DFT results

## Al7BN8 (No. 8), point defect Li_Al, ordered-alloy cell, site 4b, N coordination number 4, mean interatomic distance to these N atoms 1.90 Å
r2SCAN results
remark: this charge state isn't settled
nearest-neighbor Li-N distance (charge state +4): 1.95 angstrom
Li off-site displacement, q = +4: 1.46 angstrom
nearest-neighbor Li-N distance (charge state +1): 1.85 angstrom
Li off-site displacement, q = +1: 0.25 angstrom
nearest-neighbor Li-N distance (charge state -1): 1.90 angstrom
Li off-site displacement, q = -1: 0.08 angstrom